When GeSiO4 (space group P21) is calculated with DFT (r2SCAN), the ΔHf is -2.37 eV per atom. When ZnBeS2 (space group Pna21) is calculated with hybrid DFT (HSE06), the calculated E_gap is 4.66 eV.